Computed values

## gaseous P(NH2)2, name: diamidophosphorus
CCSD(T)//ωB97X-D3(BJ) results
remark: not checked against measurements
vertical ionisation energy (VIE): 6.76 eV
IE_ad: 6.02 eV
adiabatic electron affinity (AEA): 0.36 eV
VDE (anion): 0.78 eV

## cubic cobalt disilicide (CoSi$_2$) [Fm$\bar{3}$m, no. 225], fluorite lattice, stretched by the same strain in all directions in the (110) plane, thickness free to change
RPBE results
remark: past the first instability in r2SCAN
in-plane Cauchy stress (σ$_1$ + σ$_2$)/2 under 13.2% biaxial strain: 16.6 GPa
in-plane Cauchy stress (σ$_1$ + σ$_2$)/2 under 13.5% biaxial strain: 16.2 GPa
in-plane Cauchy stress (σ$_1$ + σ$_2$)/2 under 14% biaxial strain: 15.2 GPa

## gas-phase reaction BCl3(SMe2) → BCl3 + Me2S
ωB97M-V//PBE0-D3(BJ) results
remark: this method missed its lab check
reaction enthalpy for bond cleavage at 298 K: 64.5 kJ/mol
Gibbs energy change on reaction at 298 K and 1 bar: 16 kJ/mol
Gibbs energy change on reaction at 500 K and 1 bar: -17 kJ/mol
Gibbs energy change on reaction at 700 K and 1 bar: -49 kJ/mol

## monoclinic hafnia [P2$_1$/c, no. 14], Al$_\text{Hf}$-H$_\text{i}$ pair, net charge 0 e
r2SCAN results
average net Bader charge of 2 hafnium atoms at a distance of 3.8 Å from the defect centre: 2.65 e
q$_{Bader}$(O) for one atom 5.8 Å from the defect center: -1.30 e